{"compound": "beta-Si3N4", "space_group": "P63/m", "system": "Mg on Si's site next to Si on N's site, charge -2, C1 but nearly Cs symmetry", "method": "HSE06 at r2SCAN's lattice", "remark": "further local modes may be missing", "interatomic distance d_Mg–N from the defect Mg, averaged over 3 adjacent N atoms [angstrom]": 1.920}